{"compound": "Mg5O2Te3", "space_group": "I-4m2", "method": "HSE", "lowest zone-centre optic mode frequency (negative when imaginary) [1/cm]": 20.01}
{"compound": "Na4AgCl5", "space_group": "R-3m", "method": "r²SCAN", "formation energy per atom [eV atom⁻¹]": -1.80}